DFT results

bare Ir(111) slab, surface Ir atom (bonded to 9 Ir, and to Cl of the adsorbate; level with the adsorbate-free surface's top heavy atom; one of 3 alike) beside reacted SiCl2 (split into ClSi (on Ir) and Cl (on Ir)), coverage 0.98 per nm² by r2SCAN+rVV10 (remark: other products may be lower) -> Ir-Ir bond length (min) 2.63 angstrom, max. Ir-Ir bond distance 2.80 angstrom, substrate–adsorbate bond distance d(Ir–Cl) 2.50 angstrom